First-principles data

Q: What does r2SCAN+rVV10 give for the (10-14) surface of SrAlGeH [R-3m]?
A: The E$_{surf}$ is 0.63 J/m2.

Task: estimate the r2SCAN meta-GGA result for the (101) face of YRhGe [Pnma, orthorhombic].
Answer: E$_{surf}$ 1.20 J/m2

Q: What does r2SCAN+rVV10 give for the (102) face of Zr$_2$HgH$_2$ [I4/mmm, tetragonal]?
A: The E$_{surf}$ is 1.80 J/m2.

Q: What does vdW-DF-cx give for the (010) surface of GaTeCl [Pnnm]?
A: The E$_{surf}$ is 0.14 J/m2.

Q: What does r2SCAN+rVV10 give for the (001) face of Ce$_2$N$_2$Te [C2/m, monoclinic]?
A: The E$_{surf}$ is 0.74 J/m2.

Q: What does r2SCAN+rVV10 give for the (10-11) surface of Cd5O2(OH)6 [R-3m]?
A: The E$_{surf}$ is 0.83 J/m2.

Q: What does r2SCAN+rVV10 give for the (201) face of TlPb$_2$Cl$_4$F$_3$ [C2/m, monoclinic] (remark: perhaps lowered by a distortion)?
A: The E$_{surf}$ is 0.15 J/m2.

Q: What does r2SCAN+rVV10 give for the (001) face of CsPt$_5$GaPb$_2$ [P4/mmm, tetragonal] (same orientation, cut at a different position)?
A: The E$_{surf}$ is 0.67 J/m2.

Q: What does r2SCAN+rVV10 give for the (111) face of ScPb [Fm$\bar{3}$m, cubic]?
A: The E$_{surf}$ is 0.82 J/m2.

Q: What does r2SCAN+rVV10 give for the (010) face of CsInZr$_2$O$_6$ [C2/m, monoclinic] (same orientation, cut at a different position) (remark: may be polar)?
A: The E$_{surf}$ is 1.27 J/m2.

Q: What does r2SCAN+rVV10 give for the (001) surface of LiTiBi [P4/nmm]?
A: The E$_{surf}$ is 0.38 J/m2.

Task: estimate the r2SCAN meta-GGA result for the (01$\bar{1}$3) face of KPt$_2$Si [P$\bar{3}$m1, trigonal] (remark: perhaps lowered by a distortion).
Answer: E$_{surf}$ 0.36 J/m2

Q: What does r2SCAN+rVV10 give for the (01$\bar{1}$1) face of BaGaGeH [P3m1, trigonal] (remark: may be polar)?
A: The E$_{surf}$ is 1.01 J/m2.

Q: What does r2SCAN+D4 give for the (001) face of ThSbCl [P4/nmm, tetragonal]?
A: The E$_{surf}$ is 0.47 J/m2.

Q: What does r2SCAN+rVV10 give for the (103) face of LaNi$_2$Ge$_2$ [I4/mmm, tetragonal] (spin polarization neglected)?
A: The E$_{surf}$ is 1.28 J/m2.

Task: estimate the r2SCAN meta-GGA result for the (112) face of AcPdP [I4$_1$md, tetragonal].
Answer: E$_{surf}$ 0.96 J/m2

Task: estimate the DFT (PBE) result for the (111) face of Pt$_2$Be [Fm$\bar{3}$m, cubic].
Answer: E$_{surf}$ 1.93 J/m2

Q: What does r2SCAN meta-GGA give for the (110) face of MgPd$_2$Ga [Fm$\bar{3}$m, cubic]?
A: The E$_{surf}$ is 1.12 J/m2.

Q: What does DFT (PBE) give for the (210) face of rock salt lanthanum nitride?
A: The E$_{surf}$ is 0.72 J/m2.

Q: What does DFT (PBE) give for the (211) face of AcPt [Pm$\bar{3}$m, cubic]?
A: The E$_{surf}$ is 0.63 J/m2.

Q: What does r2SCAN+rVV10 give for the (0001) face of LiZr$_2$Te$_3$ [P6$_3$/mmc, hexagonal] (same orientation, cut at a different position)?
A: The E$_{surf}$ is 0.77 J/m2.

Q: What does r2SCAN meta-GGA give for the (20$\bar{2}$1) face of HfTi$_2$ [P6/mmm, hexagonal]?
A: The E$_{surf}$ is 2.02 J/m2.

Q: What does DFT (PBE) give for the (130) surface of Cs4LiSiO4 [I-4]?
A: The E$_{surf}$ is 0.04 J/m2.

Task: estimate the r2SCAN+rVV10 result for the (11-22) surface of TlCl3 [P-62c].
Answer: E$_{surf}$ 0.24 J/m2